GW (G0W0 from PBE) run on tetragonal YOCl [P4/nmm, No. 129], under +3.38% shear between [001] and [100] finished: theoretical band gap = 6.84 eV
PBEsol run on Sc2In3AlN6 [Pm, No. 6], uniaxially strained by -1% along [100] finished: theoretical band gap = 1.70 eV